Computed values

B2GP-PLYP-D3(BJ)//ωB97X-D3(BJ) run on the gas-phase ion-pair formation e⁻ + GeHBr2 → GeBr2⁺ + H⁻ + e⁻ (remark: not checked against measurements) finished: thermodynamic threshold (T = 0 K) = 10.36 eV